trigonal CaO6PuY (P-31c)
functional: DFT-r2SCAN
saturation magnetization: 0.088 T

triclinic CuLa4Mn3O12 (P-1)
functional: r²SCAN+U
saturation magnetization: 0.49 T
spin polarisation P(E_F): 100 %

tetragonal FeLaSn3 (I4mm)
functional: DFT-r2SCAN
saturation magnetization: 0.13 T
spin polarisation P(E_F): -20 %

TiPd3Zn2 (P4/mmm)
functional: DFT-r2SCAN
saturation magnetization: 0.10 T
spin polarisation P(E_F): 26 %